Mn3Co3Sn2 (space group P4mm)
functional: SevenNet-l3i5 (machine-learned potential)
remark: not the ground state; without LO-TO splitting
highest zone-center phonon frequency: 284 cm-1

AlInGa2Sb4 (space group Pm), +0.8% biaxial strain in the (001) plane
functional: PBE
remark: doubtful: the k-mesh, or the interpolation on it, may be too coarse
lattice constant c: 8.915 Å
density: 4.991 g/cm³
mean distance to the nearest neighbour: 2.721 Å
shortest distance from In to its first shell of neighbours: 2.843 Å
longest distance from In to its first shell of neighbours: 2.860 Å
strain normal to the (001) plane: -0.578 %